Computed values

When Ru_Zn in ZnO (charge +1, spin 5/2, about C3v symmetry, nucleus: Zn with 4 O at 1.95 to 2.01 Å, 3.3 Å from the atom with the most spin, mean of 6 alike) is calculated with r²SCAN on HSE06 geometries (remark: the isotropic part lacks core polarization), the isotropic ⁶⁷Zn hyperfine coupling a is 0.37 MHz and the axial ⁶⁷Zn hyperfine coupling b (A∥ = a + 2b) is 0.23 MHz.